Calculated properties

| formula | symmetry | system | method | remark | result |
|---|---|---|---|---|---|
| amorphous 1:2:1 indium-gallium-zinc oxide | - | In atom (bonded to 5 O and 1 H; to 5 O without the defect; 2.29 Å from the defect) at an O vacancy holding one H (charge -1; as H on metal; the missing O was bonded to 2 In and 1 Ga; nearest metals Zn at 1.6 Å, Ga at 1.7 Å, In at 2.3 Å, In at 2.5 Å and In at 3.7 Å) | LAK on r2SCAN geometries | such values missed their lab check, which had only other elements; a learned potential made the glass; metals trap two of the electrons, and in HSE06 such forms are almost never as stable as charge +1 | QCC C_Q for In-115 230 MHz |
| bare Rh(111) | - | band of the Rh-F stretch of F bonded to Mo and Rh (mixed with the skeletal bend at Mo bonded to five F and three Rh; 2 modes per cell) at the reacting site after the step MoF6 → MoF5* + F*, 1.0 nm² cell | r2SCAN+rVV10 | such values missed their lab check in r2SCAN+rVV10; the product may have lower forms | intensity-weighted ⟨ν̃_harm⟩ 317 cm^-1 |
| the Ti adatom on Si/Ti-terminated C54 TiSi2(100) | - | ideal cut, with a the shortest axis and c the longest | PBEsol | not checked against measurements; may depend on the cell's size; may not be converged with the cell's size; uses lower magnetic states in which it wasn't relaxed; this ideal face wouldn't be stable in equilibrium | effective formation energy E<sub>f</sub>,eff at T = 300 °C, referenced to the stoichiometric bulk 0.16 eV |
| monolayer MoS<sub>2</sub> capped with amorphous HfO<sub>2</sub> | - | S atom (bonded to 3 Mo at 2.35 to 2.37 Å; 3.1 Å from the defect's centre; 1.5 Å into the monolayer MoS2 from the other interface) at an S vacancy (charge -1; spin moment 1 μB; 1.5 Å into the monolayer MoS2 from the interface) in a stack | HSE06 on HSE06+D3(BJ) geometries | one small model of the interface | ground-state intrinsic atomic orbital (IAO) charge on the sulfur atom -0.18 e |
| (0001) face of β-Si<sub>3</sub>N<sub>4</sub> with 6.0 × 10¹⁴ NH<sub>2</sub>/cm² and 6.0 × 10¹⁴ NH/cm² | - | one impact of a neutral 50 eV Ar atom, incident along the normal, aimed at a point 0.1 Å from the highest Si atom, on a line that passes 0.52 Å from H 0.9 Å above the top and 0.98 Å from N at the top, slab at 0 K, at the moment of the greatest force on the projectile | r2SCAN | not checked against measurements; one trajectory, not a mean | potential energy U, with U = 0 for the slab at rest and the projectile infinitely far away 23.57 eV |
| amorphous In<sub>2</sub>O<sub>3</sub> | - | O atom (bonded to 4 In; 3.14 Å from the defect) at interstitial H (charge +1; as a hydroxyl; nearest metals In at 2.6 Å, In at 2.7 Å, In at 2.8 Å, In at 2.9 Å and In at 2.9 Å) | r2SCAN | not checked against measurements; a learned potential made the glass; without the cell's charged background, about 0.2 eV higher per unit of positive charge; with the core hole its sign may differ | initial-state O 1s binding energy relative to the average for oxygen in the defect-free film 0.35 eV; initial-state O 1s core-level binding energy shift relative to the same atom in the defect-free structure 0.14 eV |
| β-Ga2O3 | C2/m | Fe on Ga's site next to interstitial H, charge 0, spin 2, on the Ga site with 6 O at a mean 2.00 Å, about C1 symmetry, nucleus: O with 3 Ga at 1.84 to 2.03 Å and 1 Fe at 2.17 Å, 2.17 Å from the atom with the most spin | PBEsol on HSE06 geometries | - | isotropic hyperfine interaction with the oxygen-17 nucleus -11.0 MHz; anisotropic part b of the ¹⁷O hyperfine interaction (A∥ = a<sub>iso</sub> + 2b) -2.60 MHz; N↑ − N↓ in the atom's Voronoi cell 0.060 electrons |
| interstitial H near the interface of SiO2 on Si(001) | - | 0.6 Å into the amorphous SiO2 from interface 1, bonded to 2 Si at charge +1, bonded to 1 Si at charge -1 | r2SCAN | one site in one model; shallow levels aren't counted; its rebonding leaves an atom further out short of a bond; its depth differs with its charge | energetically favored charge state with E<sub>F</sub> at the VBM of silicon 1 e; stable charge state at the Si CBM -1 e |